DFT results

compound  space group  functional  result
Na6MoN4  P6_3mc, hexagonal  DFT (r2SCAN)  Mo 4d orbital occupancy per atom 3.9; VBM-referenced center of mass of the occupied Mo 4d partial DOS -3.09 eV; N 2p orbital occupancy per atom 4.4; VBM-referenced center of mass of the occupied N 2p partial DOS -1.43 eV
C14H13N5O5S  P-1, triclinic  r2SCAN+rVV10  V_zz(S) 5.64 ×10²¹ V/m²; sulfur electric field gradient (EFG) asymmetry parameter 0.06; absolute value of the nuclear quadrupole coupling constant of sulfur 9.47 MHz; highest nuclear quadrupole resonance frequency of sulfur 4.74 MHz
NiPd6Sn  P4/mmm  DFT (r2SCAN)  mean Bader charge on nickel atoms 0.42 e; mean Bader charge on palladium atoms -0.22 e; mean Bader charge on tin atoms 0.90 e
RaUO4  Pbcm, orthorhombic  DFT (r2SCAN)  cell volume per atom 17 Å3/atom
C7H6BrNO  P2_1/c, monoclinic  r2SCAN+rVV10  E above hull 403 meV per atom; cohesion energy 4.84 eV/atom; ρ 1.95 g/cm^3
C13H14MnNO3  C2, monoclinic  r2SCAN+rVV10  E above hull 229 meV per atom; cohesion energy 4.90 eV/atom; ρ 1.65 g/cm^3
VPd2Pt  P2_1/m, monoclinic  DFT (r2SCAN)  E_form -0.3 eV/atom
cerium(III) vanadium(III) oxide (CeVO3)  P2_1/c, monoclinic  r2SCAN+U  N_v at 300 K 8e+20 cm⁻³; energy separation to the next valence band of the same spin 0.00 eV; magnitude of the VBM offset between spin channels 0.60 eV